Simulation summary

Compound	System	Method	Remark	Core-level Y 3d5/2 binding-energy shift (relative to the substrate's own line) [eV]
bare bixbyite Y2O3(111)	surface Y atom (bonded to 5 O, and to Cl of the adsorbate; 0.9 Å below the adsorbate-free surface's top heavy atom; one of 3 alike) beside reacted HCl (split into Cl (on Y) and H (on O)), coverage 0.52 per nm²	PBEsol ΔSCF on r2SCAN+rVV10 geometries	its lab check passed, but had no case like this; other products may be lower; less sure for a transition metal in a compound	0.30